Computed values

dissociation of adsorbed N2H4 into 2 adsorbed NH2 on Ir(211) at a Cp precoverage of 1.6 nm⁻², 1.82 nm² cell / RPBE//rev-vdW-DF2 (remark: not checked against measurements) / energy change of the surface reaction, each species adsorbed on its own: -2.51 eV
SiH2OCH(CH3)2* dissociation into CH3CH(CH3)O* and SiH2* on the Si/Ti-terminated Ti5Si3(0001) surface / RPBE//rev-vdW-DF2 (remark: not checked against measurements; the program warned about an electronic state) / energy change of the surface reaction, each species adsorbed on its own: -0.47 eV
the reaction Hf(NH3)Cp2Cl* → HfCp2Cl* + NH3* on Hf/N-terminated HfN(100) / RPBE//rev-vdW-DF2 (remark: this method puts whole depositions too far uphill) / energy change of the surface reaction, each species adsorbed on its own: -0.46 eV
Si(100)-(2×1) passivated with one Br per dimer atom (two per dimer), etch step (*Si)2SiBr2 + Br2(g) → (*Si)SiBr3 + *SiBr (Br2 breaking the Si-Si back bond; once the site has reacted with 1 Br2), 1.18 nm² cell / HSE06-D3(BJ)//r²SCAN+rVV10 (remark: not checked against measurements; a ligand bridges two atoms, which the equation doesn't show; includes the strain of a crowded layer; one ligand starts as a bridge to another atom; other bonds change too) / reaction energy referenced to the separated reactants: -1.37 eV